crystal; system; theory; remark; result
hexagonal ZnO (P63mc) with Hf substituting for 6.25% of the Zn atoms (2.6×10²¹ cm⁻³); non-SOC calculation, ordered array of neutral impurities, host at its undoped r2SCAN lattice constants; HSE06 on r2SCAN geometries; not checked against measurements; "height of the Fermi level above the conduction band bottom for rigid-band doping of the pure crystal to the same free-electron density 2.430 eV; g(E_F) of the undoped host in the rigid-band model at equal electron concentration 4.8e+21 per eV per cm³"
heavily doped InP (F-43m) with 3.7% substitution of P by Te ([Te] = 7.3×10²⁰ cm⁻³); periodically arranged neutral impurities, cell dimensions from r2SCAN+rVV10 for the undoped crystal, no spin-orbit interaction; TASK on r2SCAN geometries; "not checked against measurements; the sampled k-points may miss some valleys"; ε_F − ε_c 0.740 eV
Si3Ge (P-4m2) doped with arsenic to 2.5×10²⁰ cm⁻³ (2.08% of the germanium sites); ordered alloy, periodically repeated neutral dopants, lattice constants fixed at the undoped r2SCAN values, no SOC; TASK on r2SCAN geometries; "not checked against measurements; the sampled k-points may miss some valleys"; Fermi energy above the conduction band edge for jellium doping of the pure host to the same electron density 0.299 eV
ZnO:Ga (P6₃mc) with [Ga] = 8.8×10²⁰ cm⁻³ (2.08% of Zn sites); non-SOC calculation, ordered array of neutral impurities, host at its undoped r2SCAN lattice constants; HSE06 on r2SCAN geometries; not checked against measurements; Fermi energy above the conduction band edge for jellium doping of the pure host to the same electron density 1.038 eV